- bare Pd(111) slab, surface Pd atom (bonded to 9 Pd, and to Cl of the adsorbate; level with the adsorbate-free surface's top heavy atom; one of 6 alike) beside reacted Si2Cl6 (split into Cl3Si (on Pd), 2 × Cl (on Pd) and ClSi (on Pd)), surface concentration Γ = 0.95 nm⁻²: r2SCAN+rVV10 (remark: other products may be lower) shortest bond length Pd-Pd 2.68 Å, longest bond length Pd-Pd 2.87 Å, bond length Pd-Cl (to the adsorbate) 2.45 Å